When a Si dopant on a B site (SiB) (site 5 of 5) in SrCaH2B5O10Cl (space group P1) (1 in 10) is calculated with r2SCAN, the unit cell dimension a is 6.498 Å, the b is 6.529 Å, the unit-cell parameter c is 6.744 Å, the ⟨d⟩ from the doped site to its 4 NNs is 1.623 Å and the relative change in volume per atom is 3.712 %.

We ran r2SCAN on a Br dopant on a Te site (BrTe) (next to 1 Be and 3 Hg) in BeHg3Te4 (space group Amm2) (1 in 16) and found that its unit cell dimension a is 4.452 Å, its b is 9.086 Å, its unit-cell parameter c is 12.85 Å, its ⟨d⟩ from the doped site to its 4 NNs is 3.165 Å and its relative change in volume per atom is 1.623 %.

We ran r2SCAN on MgGa2GeN4 (space group Amm2) and found that its unit cell dimension a is 3.193 Å, its b is 6.458 Å, its unit-cell parameter c is 9.061 Å, its ρ is 5.198 g/cm^3, its ⟨dNN⟩ is 1.888 Å and its mean nearest-neighbour (NN) distance of gallium for a coordination number of 4 is 1.969 Å.

When a Sn dopant on a Ga site (SnGa) in CuCd2GaS4 (space group Cm) (1 in 4) is calculated with r2SCAN, the unit cell dimension a is 14.68 Å, the b is 4.010 Å, the unit-cell parameter c is 6.848 Å, the ⟨d⟩ from the doped site to its 4 NNs is 2.594 Å and the relative change in volume per atom is 2.564 %.

We ran rVV10 on a Sb dopant on a Se site (SbSe) (2-fold site) in PtTeSe4 (space group C2/m) (1 in 24) and found that its unit cell dimension a is 12.35 Å, its b is 3.929 Å, its unit-cell parameter c is 7.170 Å, its ⟨d⟩ from the doped site to its 2 NNs is 2.740 Å and its relative change in volume per atom is 0.646 %.

We ran r2SCAN+D3(BJ) on HfZrTiS6 (space group P3m1) and found that its unit cell dimension a is 3.581 Å and its unit-cell parameter c is 17.38 Å.

When a Sn dopant on a Zn site (SnZn) in Cu2ZnSiS4 (space group Pmn21) (1 in 4) is calculated with r2SCAN, the unit cell dimension a is 7.576 Å, the b is 6.359 Å, the unit-cell parameter c is 6.137 Å, the ⟨d⟩ from the doped site to its 4 NNs is 2.720 Å and the relative change in volume per atom is 3.125 %.

When Hf5Se4 (space group I4/m) is calculated with r2SCAN, the unit cell dimension a is 10.41 Å, the unit-cell parameter c is 3.516 Å, the ρ is 10.53 g/cm^3, the ⟨dNN⟩ is 2.754 Å and the shortest interatomic distance is 2.736 Å.

We ran r2SCAN+D3(BJ) on ordered W0.75Mo0.25SeTe (space group Pm) and found that its unit cell dimension a is 6.103 Å, its b is 3.385 Å, its unit-cell parameter c is 13.97 Å and its angle β between the conventional lattice vectors a and c is 90.36 deg.

When ScFeC2 (space group P4/nmm) is calculated with PBEsol, the unit cell dimension a is 3.309 Å and the unit-cell parameter c is 7.240 Å.

We ran r2SCAN on Ru substituting for Ir (4-fold site) in Y2Ir3PdGa4 (space group C222) (1 in 9) and found that its unit cell dimension a is 5.875 Å, its b is 5.878 Å, its unit-cell parameter c is 10.40 Å, its ⟨d⟩ from the doped site to its 4 NNs is 2.459 Å and its relative change in volume per atom is 0.031 %.

When a Sn dopant on a Nb site (SnNb) in ScNbAs (space group P4/nmm) (1 in 8) is calculated with r2SCAN, the unit cell dimension a is 3.879 Å, the unit-cell parameter c is 7.462 Å, the ⟨d⟩ from the doped site to its 8 NNs is 2.808 Å and the relative change in volume per atom is 1.376 %.

We ran r2SCAN on Cr4AgZnSe8 (space group I-4m2) and found that its unit cell dimension a is 7.500 Å and its unit-cell parameter c is 10.61 Å.

When a Cu dopant on an Au site (CuAu) (6-fold site) in Ni3Au3Te8 (space group R-3m) (1 in 6) is calculated with r2SCAN, the unit cell dimension a is 7.845 Å, the unit-cell parameter c is 19.50 Å, the ⟨d⟩ from the doped site to its 6 NNs is 2.672 Å and the relative change in volume per atom is -1.289 %.

We ran PBEsol on a (0001) slab of Co2Se3 (about 10 Å thick) and found that its unit cell dimension a is 5.969 Å.

When an Al dopant on a Si site (AlSi) (site 4 of 7) in Si7C3 (space group Cm) (1 in 21) is calculated with r2SCAN, the unit cell dimension a is 11.33 Å, the b is 3.305 Å, the unit-cell parameter c is 8.555 Å, the ⟨d⟩ from the doped site to its 2 NNs is 2.071 Å and the relative change in volume per atom is 0.680 %.

We ran HSE06 on a Bi dopant on a Sn site (BiSn) in CaSnO3 (space group Pnma) (1 in 8) and found that its unit cell dimension a is 5.720 Å, its b is 7.945 Å, its unit-cell parameter c is 5.541 Å, its ⟨d⟩ from the doped site to its 6 NNs is 2.182 Å and its relative change in volume per atom is 2.115 %.

We ran r2SCAN on ScNiAlO4 (space group Imma) (remark: not the ground state) and found that its unit cell dimension a is 5.842 Å, its b is 6.018 Å and its unit-cell parameter c is 8.264 Å.

When a vanadium dopant on a Ti site in a sheet of ordered Hf0.5Ti0.5S0.5Se1.5 (1 in 6) is calculated with r2SCAN, the unit cell dimension a is 3.628 Å, the b is 6.280 Å, the height difference Δz between the highest and lowest atoms is 3.184 Å, the ⟨d⟩ from the doped site to its 6 NNs is 2.527 Å and the areal strain based on area per atom is -0.756 %.

When LaSc2NO2 (space group P-3m1) is calculated with r2SCAN, the unit cell dimension a is 3.238 Å and the unit-cell parameter c is 8.525 Å.

When a (001) film of Hf2O (about 8 Å thick) is calculated with PBEsol, the unit cell dimension a is 5.041 Å, the b is 5.658 Å, the ⟨dNN⟩ is 2.170 Å and the height difference Δz between the highest and lowest atoms is 6.079 Å.

We ran PBEsol on LiIn2Se3I (space group P1) and found that its unit cell dimension a is 4.116 Å, its b is 7.197 Å, its unit-cell parameter c is 7.354 Å, its ρ is 4.840 g/cm^3, its ⟨dNN⟩ is 2.583 Å and its mean nearest-neighbour (NN) distance of lithium for a coordination number of 4 is 2.578 Å.

We ran r2SCAN on a K dopant on a La site (KLa) in La2Fe2Al2C (space group C2/m) (1 in 8) and found that its unit cell dimension a is 11.32 Å, its b is 4.197 Å, its unit-cell parameter c is 7.507 Å, its ⟨d⟩ from the doped site to its 2 NNs is 2.976 Å and its relative change in volume per atom is 0.343 %.

When an Y dopant on a Tm site (YTm) in MgCu2-type TmAl2 (1 in 8) is calculated with PBEsol, the unit cell dimension a is 7.785 Å, the ⟨d⟩ from the doped site to its 16 NNs is 3.264 Å and the relative change in volume per atom is 0.137 %.

When La6As2P3S (space group P-1) is calculated with r2SCAN, the unit cell dimension a is 4.302 Å, the b is 8.610 Å and the unit-cell parameter c is 9.621 Å.

We ran PBEsol on Zr substituting for Y (site 1 of 2) in LaY2LuO6 (space group R3) (1 in 6) and found that its unit cell dimension a is 5.813 Å, its unit-cell parameter c is 14.88 Å, its ⟨d⟩ from the doped site to its 6 NNs is 2.166 Å and its relative change in volume per atom is -0.728 %.

When an Y dopant on a W site (YW) in WAl5 (space group P6322) (1 in 8) is calculated with r2SCAN, the unit cell dimension a is 4.909 Å, the unit-cell parameter c is 8.921 Å, the ⟨d⟩ from the doped site to its 12 NNs is 2.894 Å and the relative change in volume per atom is 2.697 %.

We ran r2SCAN on a Cs dopant on a Fr site (CsFr) in Fr2HCl (space group R-3m) (1 in 14) and found that its unit cell dimension a is 4.823 Å, its unit-cell parameter c is 23.92 Å, its ⟨d⟩ from the doped site to its 6 NNs is 3.390 Å and its relative change in volume per atom is -0.424 %.

We ran r2SCAN+D3(BJ) on a Pd dopant on a Pt site (PdPt) (next to 6 Te) in mitrofanovite Pt3Te4 (16.7% Pd) and found that its unit cell dimension a is 3.993 Å, its unit-cell parameter c is 35.74 Å, its ⟨d⟩ from the doped site to its 6 NNs is 2.688 Å and its relative change in volume per atom is -0.198 %.

When a Rh dopant on a Fe site (RhFe) in FeSi4P4 (space group P1) (1 in 4) is calculated with r2SCAN, the unit cell dimension a is 4.894 Å, the b is 5.572 Å, the unit-cell parameter c is 6.098 Å, the ⟨d⟩ from the doped site to its 6 NNs is 2.395 Å and the relative change in volume per atom is 1.455 %.

When a Bi dopant on a Te site (BiTe) (5-fold site) in beta-TeI (space group C2/m) (1 in 12) is calculated with r2SCAN+D3(BJ), the unit cell dimension a is 15.71 Å, the b is 4.227 Å, the unit-cell parameter c is 12.24 Å, the ⟨d⟩ from the doped site to its 5 NNs is 3.169 Å and the relative change in volume per atom is 0.168 %.

When P substituting for S in AgInGeS4 (space group I-4) (1 in 20) is calculated with HSE06, the unit cell dimension a is 5.957 Å, the unit-cell parameter c is 9.995 Å, the ⟨d⟩ from the doped site to its 3 NNs is 2.423 Å and the relative change in volume per atom is 0.519 %.